trigonal H2Sb2HfO6 (space group P-3m1), at p = 3 GPa
functional: PBE+D3(BJ)
volume per atom: 13 Å³ per atom

orthorhombic FeBa2F6 (space group Cmce)
functional: PBE+U
lattice parameter a: 16.32 angstrom
b lattice parameter: 5.935 angstrom
c lattice constant: 5.935 angstrom